Calculated properties

- Zr2TiSnO8 (P2): r2SCAN meta-GGA field gradient Vzz (Ti) -3.93 ×10²¹ V/m², field gradient's asymmetry (Ti) 0.14, quadrupole coupling size (Ti) 23.5 MHz, highest NQR line (Ti) 5.02 MHz, field gradient Vzz (Sn) -5.89 ×10²¹ V/m², field gradient's asymmetry (Sn) 0.09
- Zr5Rh4Zn (P4/mmm): r2SCAN meta-GGA field gradient Vzz (Zn) 2.19 ×10²¹ V/m², field gradient's asymmetry (Zn) 0.00, quadrupole coupling size (Zn) 6.47 MHz, highest NQR line (Zn) 1.94 MHz
- Ca16Mg12Ga (Cm): r2SCAN meta-GGA field gradient Vzz (Ga) 2.90 ×10²¹ V/m², field gradient's asymmetry (Ga) 0.35, quadrupole coupling size (Ga) 12.0 MHz, highest NQR line (Ga) 6.12 MHz
- CuPt-ordered InGaAs2 (R3m): r2SCAN+rVV10 field gradient Vzz (In) 0.52 ×10²¹ V/m², field gradient's asymmetry (In) 0.00, quadrupole coupling size (In) 9.67 MHz, highest NQR line (In) 1.61 MHz, field gradient Vzz (Ga) -1.19 ×10²¹ V/m², field gradient's asymmetry (Ga) 0.00
- Mo2Ni5Pt2 (C2/m): r2SCAN meta-GGA field gradient Vzz (Mo) 1.90 ×10²¹ V/m², field gradient's asymmetry (Mo) 0.85, quadrupole coupling size (Mo) 1.01 MHz, highest NQR line (Mo) 0.273 MHz
- orthorhombic Sc2Mo3O12: r2SCAN meta-GGA field gradient Vzz (Sc) 0.42 ×10²¹ V/m², field gradient's asymmetry (Sc) 0.28, quadrupole coupling size (Sc) 2.25 MHz, highest NQR line (Sc) 0.479 MHz
- C16H14N2NiO5 (P-1): r2SCAN+rVV10 field gradient Vzz (Ni) 3.89 ×10²¹ V/m², field gradient's asymmetry (Ni) 0.71, quadrupole coupling size (Ni) 15.2 MHz, highest NQR line (Ni) 8.24 MHz
- Sr3Mg2Au4Ga2 (P-3m1): r2SCAN meta-GGA field gradient Vzz (Mg) -0.12 ×10²¹ V/m², field gradient's asymmetry (Mg) 0.00, quadrupole coupling size (Mg) 0.597 MHz, highest NQR line (Mg) 0.179 MHz, field gradient Vzz (Ga) 11.5 ×10²¹ V/m², field gradient's asymmetry (Ga) 0.00
- RbAgPS3 (C2/m): r2SCAN+rVV10 field gradient Vzz (Rb) -1.48 ×10²¹ V/m², field gradient's asymmetry (Rb) 0.73, quadrupole coupling size (Rb) 4.76 MHz, highest NQR line (Rb) 2.58 MHz, field gradient Vzz (Ag) -22.1 ×10²¹ V/m², field gradient's asymmetry (Ag) 0.16
- LiTlPbCl4 (P21/m): r2SCAN+rVV10 field gradient Vzz (Li) -0.032 ×10²¹ V/m², field gradient's asymmetry (Li) 0.06, quadrupole coupling size (Li) 0.031 MHz, highest NQR line (Li) 0.016 MHz, field gradient Vzz (Tl) -6.73 ×10²¹ V/m², field gradient's asymmetry (Tl) 0.39
- FrAsBrF3 (C2/m): r2SCAN meta-GGA field gradient Vzz (Br) -6.63 ×10²¹ V/m², field gradient's asymmetry (Br) 0.01, quadrupole coupling size (Br) 49.5 MHz, highest NQR line (Br) 24.7 MHz
- NaPb2NpO6 (P2_1/c): r2SCAN meta-GGA field gradient Vzz (Na) 0.81 ×10²¹ V/m², field gradient's asymmetry (Na) 0.87, quadrupole coupling size (Na) 2.04 MHz, highest NQR line (Na) 1.14 MHz, field gradient Vzz (Pb) -16.5 ×10²¹ V/m², field gradient's asymmetry (Pb) 0.91